Calculated properties

InGaZnO4 (amorphous, low density, 5.53 g/cm³), Zn atom (bonded to 4 O; to 3 O without the defect; 2.54 Å from the defect) at interstitial H (charge -1; as a hydroxyl; nearest metals Zn at 2.5 Å, Zn at 2.5 Å, In at 2.6 Å, Ga at 2.7 Å and Ga at 2.9 Å) | r2SCAN meta-GGA (remark: not checked against measurements; a learned potential made the glass; metals trap two of the electrons, and in HSE06 such forms are almost never as stable as charge +1; without the cell's charged background, about 0.2 eV higher per unit of positive charge; with the core hole its sign may differ) | initial-state chemical shift of the Zn 1s binding energy from its mean in the defect-free film -0.04 eV | ΔE_B(Zn 1s, initial state) with respect to the same site in the defect-free cell -1.09 eV